Simulation summary

ScMnGa [#74]; r²SCAN; mean Bader charge on scandium atoms: 1.42 e; mean Bader charge on manganese atoms: -0.37 e; mean Bader charge on gallium atoms: -1.05 e
BaAg2AuIn [#44]; r²SCAN; ħω_p (intraband, unscreened): 4.91 eV; lowest bare plasma energy over all polarisations: 4.11 eV; negative of the ratio of the real to the imaginary part of the permittivity at 633 nm: 1.2; percentage of solar radiation absorbed by an opaque slab: 31 %; daylight transmittance of a 10 nm film: 40 %; hyperbolic spectral bandwidth Δ(ħω): 0.00 eV
Y2CoAuAl4 [#38]; r²SCAN; E_form: -0.61 eV atom⁻¹
Sr2CdNpO6 [P21/c]; r²SCAN; magnitude of the Np spin magnetic moment with spin-orbit coupling: 0.95 μB
MgIn4Bi3 [#2]; r2SCAN+rVV10; In 5s contribution to N(EF) in states per eV per In atom: 0.13; In 5p contribution to N(EF) in states per eV per In atom: 0.21; Bi 6s contribution to N(EF) in states per eV per Bi atom: 0.034; Bi 6p contribution to N(EF) in states per eV per Bi atom: 0.42
La6CuAl [#139]; r²SCAN; mean Bader charge on lanthanum atoms: 0.44 e; mean Bader charge on copper atoms: -1.22 e; mean Bader charge on aluminum atoms: -1.44 e
LiZnP3O9 [#19]; r²SCAN; elastic tensor component C44: 32.3 GPa; elastic tensor component C55: 49.7 GPa; elastic tensor component C66: 61.0 GPa
Cs2Cu2CdBr6 [#12]; r2SCAN+rVV10; electron density-of-states effective mass: 0.25 m0; 300 K effective density of conduction-band states NC: 3.1e+18 cm^-3; E_CB2 − E_CB1: 2.75 eV; hole effective mass: 2.1 m0; hole density-of-states effective mass: 3.5 m0; 300 K effective density of valence-band states NV: 1.6e+20 cm^-3
sillimanite (Al2SiO5) [#62]; r²SCAN; electron density-of-states effective mass: 0.43 m0; 300 K effective density of conduction-band states NC: 7.1e+18 cm^-3; E_CB2 − E_CB1: 2.35 eV; hole effective mass: 3.5 m0; hole density-of-states effective mass: 7.5 m0; 300 K effective density of valence-band states NV: 5.2e+20 cm^-3
hcp metallic silver; r²SCAN; average atomic basin volume of silver from Bader analysis: 17.3 Å^3
C6HF3N4 [P212121]; r2SCAN+rVV10; average atomic basin volume of carbon from Bader analysis: 7.6 Å^3; average atomic basin volume of hydrogen from Bader analysis: 2.3 Å^3; average atomic basin volume of nitrogen from Bader analysis: 18.6 Å^3; average atomic basin volume of fluorine from Bader analysis: 14.9 Å^3
TiSn [Pnma]; r²SCAN; nearest-neighbour bond length d(Ti–Sn): 2.76 Å
Y2Bi [#62]; r2SCAN+rVV10; mean Bader charge on yttrium atoms: 1.06 e; mean Bader charge on bismuth atoms: -2.13 e
HfZrCSe [#186]; r²SCAN; plasma energy ħω_p: 3.06 eV; RMS Fermi velocity: 5.98 ×10⁵ m/s; ρλ: 34.4 ×10⁻¹⁶ Ω m²; lowest free-carrier plasma energy: 2.54 eV; ωp,max: 3.30 eV; figure of merit ρλ along the optimal transport axis: 29.0 ×10⁻¹⁶ Ω m²
Mg8Pt2Au [C2/m]; r²SCAN (remark: metallic, and in good metals electrons carry most of the heat); B/G ratio: 2.39; speed of longitudinal sound waves: 3.98 km s⁻¹; sound velocity vT (shear mode): 2.06 km s⁻¹; average sound velocity: 2.31 km s⁻¹; characteristic Debye temperature Θ: 258 K; κL,min: 0.63 W m⁻¹ K⁻¹
Mg2Au4ZnAl [R-3m]; r²SCAN; hyperbolic spectral bandwidth Δ(ħω): 0.00 eV; average imaginary part of the interband relative permittivity (800–2500 nm): 28